Simulation summary

compound, space group, system, method, surface energy γ̄ (mean of top and bottom surfaces) [J m⁻²], half the trace of the mean surface stress tensor (tensile positive) [N/m]
Al3 Hf2 Pt1, R-3m, "(01-12)-oriented surface, terminated by half a layer of Hf, with PtAl beneath and, on the other side, terminated by half a layer of Hf, with 2 Al beneath", r2SCAN meta-GGA, 2.11, 2.1
Al1 Ni2 O4, Fd-3m, "(1 1 1)-oriented surface, Ni-terminated, with Al beneath and, on the other side, Al-terminated, with 4 O beneath", r2SCAN meta-GGA, 2.04, -1.3